Simulation summary

crystal & symmetry & system & method & remark & result \\
\hline
monoclinic IGZO & P2/m & nearest-neighbor N$_\text{O}$–V$_\text{O}$ pair, Ga and Zn ordered in rows, charge -1, on the O site with 2 Ga at 1.88 to 2.15 Å and 2 Zn at 1.97 Å and the O site with 2 Ga at 1.90 Å and 2 Zn at 1.99 to 2.34 Å, atom: O with 2 Ga at 1.85 to 2.29 Å and 2 Zn at 1.93 to 2.03 Å, 2.8 Å from the defect & r2SCAN meta-GGA & - & ground-state q$_{Bader}$(O) -1.32 e; defect-induced change in the Bader charge on oxygen -0.02 e \\
monoclinic zirconia & P2$_{1}$/c & Ga$_\text{Zr}$ center, charge -1, atom: O with 1 Ga at 2.11 Å and 3 Zr at 2.14 to 2.29 Å, 2.1 Å from the defect & r2SCAN meta-GGA & - & ground-state q$_{Bader}$(O) -1.35 e; defect-induced change in the Bader charge on oxygen 0.01 e \\
C-type scandium oxide & - & nearest-neighbor N$_\text{O}$–V$_\text{O}$ pair, charge -1, atom: O with 4 Sc at 2.06 to 2.17 Å, 2.8 Å from the defect & r2SCAN meta-GGA & leaves out electrons in basins with no nucleus & ground-state q$_{Bader}$(O) -1.38 e; defect-induced change in the Bader charge on oxygen 0.00 e \\
clean Mo(110) surface & - & O atom (bonded to C and Si, and to Mo of the surface) of intact adsorbed SiMe3(OMe), coverage 0.89 per nm² & r²SCAN on r²SCAN+rVV10 geometries & - & Bader atomic charge q(O) in the electronic ground state -1.39 e; O Bader charge (core-hole state, incl. hole charge) -0.84 e; Bader electrons gained by the adsorbate upon core-hole creation (overestimates the charge transfer) 0.37 \\
alpha-quartz silica & P3$_{2}$21 & As$_\text{Si}$ center, charge -1 & r2SCAN meta-GGA & - & average Bader charge of 2 O atoms 1.8 Å from the defect center -1.42 e; average Bader charge of 2 O atoms 1.9 Å from the defect center -1.48 e; average Bader charge of 4 Si atoms 3.2 Å from the defect center 3.21 e; average Bader charge of 2 O atoms 3.4 Å from the defect center -1.62 e; average Bader charge of 2 O atoms 3.6 Å from the defect center -1.62 e; average Bader charge of 3 O atoms 3.8 Å from the defect center -1.62 e \\
cubic indium oxide & - & nearest-neighbor Si$_\text{In}$–H$_\text{i}$ pair, charge +2, on the In site with 6 O at 2.13 to 2.23 Å & r2SCAN meta-GGA & - & atoms-in-molecules (AIM) charge of one oxygen atom 3.5 Å from the defect's center -1.26 e; Bader charge on a single O atom at 3.6 Å from the defect centre, the lower of 2 distinct values there -1.49 e; Bader charge on a single O atom at 3.6 Å from the defect centre, the higher of 2 distinct values there -1.28 e; average Bader charge of 2 O atoms 3.7 Å from the defect center -1.27 e; atoms-in-molecules (AIM) charge of one indium atom 4.0 Å from the defect's center 1.92 e; atoms-in-molecules (AIM) charge of one indium atom 4.4 Å from the defect's center 1.94 e \\
bare monoclinic HfO2(-111) & - & surface O atom (bonded to 3 Hf, and to Mo of the adsorbate; 1.0 Å below the adsorbate-free surface's top heavy atom) beside intact adsorbed MoO2Cl2, coverage 0.76 per nm² & r²SCAN on r²SCAN+rVV10 geometries & - & Bader atomic charge q(O) in the electronic ground state -1.32 e; O Bader charge (core-hole state, incl. hole charge) -0.82 e \\
hydroxylated α-Al$_{2}$O$_{3}$(0001) surface with 15.3 bridging OH groups per nm² & - & surface O atom (bonded to 2 H and 2 Al; donating 2 H bonds to O; level with the adsorbate-free surface's top heavy atom) beside intact adsorbed CF3COOH, coverage 0.73 per nm² & r²SCAN on r²SCAN+rVV10 geometries & partly dissociated, with a bond stretched by over 18% & Bader atomic charge q(O) in the electronic ground state -1.47 e; O Bader charge (core-hole state, incl. hole charge) -0.92 e \\